First-principles data

transition-state theory on rev-vdW-DF2//r2SCAN+rVV10 run on SiO2(101) surface in the α-cristobalite phase with a silanol number of 4.9 OH/nm² (single silanols), etch step (*O)3SiF + HF(g) → (*O)2SiF2 + *OH (HF breaking the Si-O back bond; biaxially strained by -2%), in-plane cell area of 1.57 nm² (remark: r2SCAN+rVV10 missed its lab check on barriers; a lower path may exist) finished: decadic logarithm of the barrier-crossing frequency per vacant site in s⁻¹ from the gas at 1 Torr and 250 °C = -6.6, decadic logarithm of the barrier-crossing frequency per vacant site in s⁻¹ from the gas at 1 Torr and 600 °C = -2.9, log10 of the forward rate constant (s⁻¹) at 25 °C, starting from the adsorbed reactant = -13.4, log10 of the forward rate constant (s⁻¹) at 250 °C, starting from the adsorbed reactant = -2.4, log10 of the forward rate constant (s⁻¹) at 600 °C, starting from the adsorbed reactant = 3.5
transition-state theory on RPBE//r2SCAN+rVV10 run on H-Ge(111) surface with each top Ge atom singly terminated, etch step (*Ge)SiH2F + HCl(g) → *GeH + SiH2ClF(g) (HCl breaking the last Si-Ge back bond), in-plane cell area of 1.25 nm² (remark: r2SCAN+rVV10 missed its lab check on barriers) finished: decadic logarithm of the barrier-crossing frequency per vacant site in s⁻¹ from the gas at 1 Torr and 25 °C = -21.0, decadic logarithm of the barrier-crossing frequency per vacant site in s⁻¹ from the gas at 1 Torr and 250 °C = -11.0, decadic logarithm of the barrier-crossing frequency per vacant site in s⁻¹ from the gas at 1 Torr and 600 °C = -5.6